{"compound": "AlCrTi4N2", "space_group": "#187", "method": "vdW-DF-C09", "electronic density of states near the Fermi level (within about 0.2 eV) [states/eV per atom]": 0.674, "spin polarization around the Fermi energy [%]": -3.76, "max. atomic spin moment ms [μB]": 2.321}
{"compound": "ZrNb2Se4Te2", "space_group": "#164", "method": "rev-vdW-DF2", "electronic density of states near the Fermi level (within about 0.2 eV) [states/eV per atom]": 0.565}
{"compound": "Ni3TiSiGe", "space_group": "#187", "system": "P = 2 GPa", "method": "vdW-DF2", "electronic density of states near the Fermi level (within about 0.2 eV) [states/eV per atom]": 0.774}
{"compound": "Fe3RuTa4", "space_group": "#123", "method": "DFT-PBEsol", "electronic density of states near the Fermi level (within about 0.2 eV) [states/eV per atom]": 0.760, "spin polarization around the Fermi energy [%]": 54.57, "shear modulus (VRH average) [GPa]": 74.05, "Young's modulus (Voigt–Reuss–Hill average) [GPa]": 201.9, "c11 [GPa]": 342.2, "c12 [GPa]": 189.4}
{"compound": "FeTe3", "space_group": "#11", "method": "rev-vdW-DF2", "electronic density of states near the Fermi level (within about 0.2 eV) [states/eV per atom]": 0.721}
{"compound": "W3Ti2Ta3", "space_group": "#71", "system": "uniaxially strained by -1.6% along [001]", "method": "DFT (r2SCAN)", "electronic density of states near the Fermi level (within about 0.2 eV) [states/eV per atom]": 1.020, "total energy per atom referenced to zero strain [meV per atom]": 2.709, "tension-positive uniaxial stress [GPa]": -2.974}
{"compound": "Zr5C4O", "space_group": "#166", "method": "OFR2", "electronic density of states near the Fermi level (within about 0.2 eV) [states/eV per atom]": 0.306}
{"compound": "HfTi2S2Se4", "space_group": "P3m1", "method": "r2SCAN+D3(BJ)", "electronic density of states near the Fermi level (within about 0.2 eV) [states/eV per atom]": 0.128, "shear modulus (VRH average) [GPa]": 27.09, "Young's modulus (Voigt–Reuss–Hill average) [GPa]": 65.94, "c11 [GPa]": 133.8, "c12 [GPa]": 28.10, "c13 [GPa]": 10.03}